Computed values

Within transition-state theory on rev-vdW-DF2//r2SCAN+rVV10, the reaction Ru(tmm)(CO)3 → Ru(tmm)(CO)2* + CO* (Ru(tmm)(CO)3 = tricarbonyl(trimethylenemethane)ruthenium) at a full inhibitor layer of hexanethiol (bound by HexSH → C6H13S* + ½ H2; 6.1 per nm²) on pristine Cu(111) (1.48 nm² cell, gas at 10 Pa) (remark: not checked against measurements; a surface atom is drawn up, over an unknown barrier; from a constrained structure, not a true saddle; with estimated vibrations) is found to have a log10 of the rate constant of the reaction from the adsorbed state in s⁻¹ (250 °C) of -71.2.
An O atom (neighbours Zn at 1.97 Å (which has 4 O), Zn at 1.98 Å (5 O), Zn at 1.98 Å (4 O), Zn at 2.02 Å (4 O); 3.22 Å from the defect) at an O vacancy holding one H (charge 0; as H on metal; the missing O was bonded to 2 Ga and 1 Zn; nearest metals Ga at 1.9 Å, Zn at 2.5 Å, Ga at 2.9 Å, Ga at 3.0 Å and In at 3.6 Å) in amorphous InGaZnO4 was studied in r2SCAN (remark: not checked against measurements; a learned potential made the glass; this form is never the stable one in HSE06), where its isotropic ¹⁷O hyperfine coupling equals -54.6 MHz, its principal ¹⁷O hyperfine value (smallest in size) equals -43.8 MHz, its principal ¹⁷O hyperfine value (middle in size) equals -44.1 MHz and its principal ¹⁷O hyperfine value (largest in size) equals -75.9 MHz.